TiPdSi2 (space group Pmc2_1, no. 26) by PET-OMAD-S (machine-learned potential) → G_Hill 45.91 GPa, Hill-averaged Young's modulus 124.7 GPa
LaSiGeTaO8 (space group I-4m2, no. 119) by MACE-MPA-0+D3(BJ) (machine-learned potential) → G_Hill 80.25 GPa, Hill-averaged Young's modulus 212.1 GPa, elastic stiffness constant C11 359.2 GPa, elastic stiffness constant C12 73.89 GPa, elastic stiffness constant C13 138.0 GPa, elastic stiffness constant C33 372.4 GPa
TiMoCu2 (space group Pmn2_1, no. 31) by MACE-MPA-0 (machine-learned potential) → G_Hill 32.83 GPa, Hill-averaged Young's modulus 91.93 GPa
Zn2SeTe (space group P3m1, no. 156) by MACE-MPA-0 (machine-learned potential) → G_Hill 21.70 GPa, Hill-averaged Young's modulus 56.68 GPa, elastic stiffness constant C11 79.70 GPa, elastic stiffness constant C12 38.82 GPa, elastic stiffness constant C13 26.38 GPa, elastic stiffness constant C33 95.41 GPa
Cd4STe2Se (space group Pmm2) by Stillinger-Weber (force field) → G_Hill 25.26 GPa, Hill-averaged Young's modulus 64.51 GPa, maximum zone-centre phonon frequency ω_max of the modelled cell 351.0 cm^-1, excess enthalpy over a mechanical mixture of Pmm2 Cd4SSe3 and Pmm2 Cd4STe3 10.07 meV/atom, ν (Hill average) 0.277, polycrystalline longitudinal elastic wave velocity vl 3.803 km s⁻¹
Co2NiRuSi8 (space group I4/mmm, no. 139) by PET-OMat-S (machine-learned potential) → G_Hill 53.88 GPa, Hill-averaged Young's modulus 145.3 GPa, maximum zone-centre phonon frequency ω_max of the modelled cell 387.2 cm^-1, excess enthalpy over a mechanical mixture of P4/mmm CoNiSi4 and P4/mmm CoRuSi4 -2.417 meV/atom
AlB2N2P (space group Imm2, no. 44) by PET-MAD-S 1.6 (machine-learned potential) → G_Hill 57.09 GPa, Hill-averaged Young's modulus 148.3 GPa
KMg2Zn2AsO3 (space group Amm2, no. 38) by SevenNet-0 (machine-learned potential) → G_Hill 23.74 GPa, Hill-averaged Young's modulus 62.62 GPa, maximum zone-centre phonon frequency ω_max of the modelled cell 550.6 cm^-1
MgSn3Ge2Si2N8 (space group P1, no. 1) by SevenNet-0 (machine-learned potential) → G_Hill 45.40 GPa, Hill-averaged Young's modulus 117.1 GPa, maximum zone-centre phonon frequency ω_max of the modelled cell 907.5 cm^-1, ν (Hill average) 0.290, polycrystalline longitudinal elastic wave velocity vl 5.343 km s⁻¹, vt (polycrystal) 2.907 km s⁻¹
antiperovskite Ca3NBi (space group Pm-3m, no. 221) by MACE-MPA-0 (machine-learned potential) → G_Hill 39.40 GPa, Hill-averaged Young's modulus 94.19 GPa, elastic stiffness constant C11 96.74 GPa, elastic stiffness constant C12 28.86 GPa, elastic stiffness constant C44 43.54 GPa, ν (Hill average) 0.195
SiGeO4 (space group Cmmm, no. 65) by SevenNet-l3i5+D3(BJ) (machine-learned potential) → G_Hill 157.2 GPa, Hill-averaged Young's modulus 392.1 GPa
AlIn3Ga2N6 (space group P1, no. 1) by MACE-MPA-0+D3(BJ) (machine-learned potential) → G_Hill 68.38 GPa, Hill-averaged Young's modulus 176.1 GPa, maximum zone-centre phonon frequency ω_max of the modelled cell 678.2 cm^-1, excess enthalpy over a mechanical mixture of P31m AlIn5N6 and P31m AlGa5N6 8.748 meV/atom, ν (Hill average) 0.288, Vickers hardness (empirical model) 10.32 GPa
Zn4TeS2Se (space group Pm, no. 6) by PET-OMAD-S (machine-learned potential) → G_Hill 27.36 GPa, Hill-averaged Young's modulus 71.69 GPa, maximum zone-centre phonon frequency ω_max of the modelled cell 301.8 cm^-1, excess enthalpy over a mechanical mixture of Amm2 Zn4S3Se and Amm2 Zn4Te3Se 40.41 meV/atom, ν (Hill average) 0.310, polycrystalline longitudinal elastic wave velocity vl 4.461 km s⁻¹
FeCoNi (space group Imm2, no. 44) by MEAM (force field) → G_Hill 75.88 GPa, Hill-averaged Young's modulus 202.1 GPa [lab value: FeCoNi (Fm-3m): shear modulus = 60 GPa (polycrystal), Young's modulus = 162 GPa (polycrystal)]
MgGeO3 (space group R32, no. 155) by rigid-ion Morse (force field) → G_Hill 96.63 GPa, Hill-averaged Young's modulus 249.2 GPa, elastic stiffness constant C11 326.7 GPa, elastic stiffness constant C12 139.2 GPa, elastic stiffness constant C13 110.9 GPa, elastic stiffness constant C33 401.6 GPa
Be2Zn6S6TeSe (space group Pm, no. 6) by SevenNet-l3i5 (machine-learned potential) → G_Hill 27.05 GPa, Hill-averaged Young's modulus 71.52 GPa, maximum zone-centre phonon frequency ω_max of the modelled cell 478.0 cm^-1, excess enthalpy over a mechanical mixture of R3m BeZn3S3Se and R3m BeZn3S3Te 2.231 meV/atom, ν (Hill average) 0.322, polycrystalline longitudinal elastic wave velocity vl 5.004 km s⁻¹